crystal; symmetry; system; functional; remark; result
initially unpassivated aluminum (110) surface with nitrogen adsorbed to an areal density of 13.3 atoms/nm²; -; 0.90 nm² cell; r2SCAN+rVV10; a rebuilt layer, which a real surface needn't reach; "mean Bader charge of added N bonded to 3 Al -2.46 e; mean N-Al bond distance for added N coordinated to 3 Al 1.802 angstrom"
wurtzite GaN with Nd on 16.7% of the cation sites; -; stress-free, one quasi-random Ga40Nd8N48 cell; DFT (PBEsol); not checked against measurements; "lattice parameter a 3.306 angstrom; lattice parameter c 5.301 angstrom"
ZrAl3-type Pd3Tl; I4/mmm; r2SCAN structure; r2SCAN with spin–orbit coupling + Boltzmann transport with a constant mean free path; the same calculation in r2SCAN missed its lab check; "Hall carrier density at 295 K from the absolute value of the average Hall coefficient 0.413 ×10²² cm⁻³; ratio of Hall mobility to mean free path (in nm) at 295 K 3.96 cm2/V·s"
intermediate structure in the gas-phase conversion of RhCl(PF₃)₂ and SiH₄ into RhH(SiH₃)Cl(PF₃)₂ by oxidative addition; -; singlet, with both the old and the new bonds; ωB97X-D3(BJ); -; "S_rel (298 K, 1 bar, separated reactants as zero) -138.9 J/(mol K); sum of Hirshfeld atomic charges Σq over the fragment from reactant 1 0.03 e"
amorphous In-Ga-Zn-O (In:Ga:Zn = 1:1:2); -; "Zn atom (bonded to 4 O; 2.60 Å from the defect) at interstitial H (charge +1; as a hydroxyl; nearest metals Ga at 2.3 Å, Zn at 2.4 Å, Zn at 2.5 Å, Zn at 2.6 Å and In at 3.1 Å)"; LAK on r2SCAN geometries; "such values missed their lab check; a learned potential made the glass"; ⁶⁷Zn NMR quadrupolar coupling parameter C_Q 31.0 MHz
InGaZnO₄ in the amorphous state; -; "O atom (bonded to 2 In, 1 Ga and 1 Zn; 3.27 Å from the defect) at an O vacancy (charge +2; the missing O was bonded to 3 In and 1 Ga; nearest metals In at 2.1 Å, Ga at 2.3 Å, In at 2.5 Å, In at 3.0 Å and Ga at 3.3 Å)"; LAK on r2SCAN geometries; "such values missed their lab check; a learned potential made the glass; includes a lasting rearrangement of the glass"; C_Q (e²qQ/h) of ¹⁷O 1.29 MHz
amorphous SiO2 of low density; -; one CO molecule, at one cell's lowest site, centred 3.31 Å from the nearest atom of the undisturbed glass, closest contact C to O 3.21 Å; PBE0-D3(BJ) on r2SCAN+rVV10 geometries; "not checked against measurements; the glass is a bond-switching model"; incorporation energy E_inc (free-gas reference, negative means bound) -0.34 eV
fragmentation of a free CaBr molecule into atomic calcium and the Br⁻ anion upon electron capture; -; -; CCSD(T)//ωB97X-D3(BJ); not checked against measurements; thermochemical threshold at 0 K 0.21 eV
freestanding (001)-oriented Hf₀.₅Zr₀.₅O₂ thin film 6 cation layers thick, cut from the ferroelectric orthorhombic Pca2_1 phase; -; polar axis c, Hf and Zr in alternate planes, with 1 × (O replaced by 2 Cl) on each face per 26 Å² cell, faces named by its polarization as cut; LDA on r2SCAN+rVV10 geometries; "not checked against measurements; the film left that phase as it relaxed, and what it became depends on the search"; "excess energy normalised to surface area, averaged over both sides, taking the crystal and free HCl and H₂O at 0 K as zero 0.958 J m⁻²; E_rel w.r.t. bulk monoclinic P21/c, HCl(g) and H₂O(g) at 0 K 307.3 meV per cation; vacuum level on the side the polarization points toward minus that on the opposite side -0.06 eV"
bare Pt(111); -; one impact of a neutral 6.8 eV Xe atom, incident at 45° from the normal, on a line that passes 1.37 Å from Pt at the top and 0.74 Å from Pt at the top, slab at 0 K, depths below the host's highest atom, negative above it; r2SCAN molecular dynamics; one trajectory, not a mean; "E_kin of the slab at 1.3 fs 0.00 eV; E_kin of the slab at 24 fs 0.00 eV; E_kin of the slab at 44.4 fs 0.00 eV; E_kin of the slab at 64.9 fs 0.00 eV; E_kin of the slab at 85.6 fs 0.01 eV; E_kin of the slab at 107.9 fs 0.23 eV"
clean Cu(111) vs. amorphous SiO₂ with 4.1 OH/nm²; -; "initial uptake of (cyclopentadienyl)tris(dimethylamido)hafnium after the inhibitor pivalic acid (100 Pa; a full layer wherever it stays), precursor at 10 Pa"; transition-state theory on r2SCAN+rVV10 (no better than guessing on published processes); "this method missed its lab check on sticking probabilities; first steps on ideal surfaces, not a film's selectivity; one patch of a glass that a learned potential made; the slab has a lower form; this approach missed its lab check on selectivity; uptake on Cu(111) is rough; uptake on SiO2 may be too low"; "log10 uptake rate on Cu(111) minus log10 uptake rate on SiO₂ at 150 °C 1.5; log10 uptake rate on Cu(111) minus log10 uptake rate on SiO₂ at 250 °C 1.9"
CHCHCHCHCHCH(a) → 2 CHCHCH(a) over Cu(111); -; -; optB88-vdW//rev-vdW-DF2; not checked against measurements; reaction energy for separately adsorbed reactants and products 1.27 eV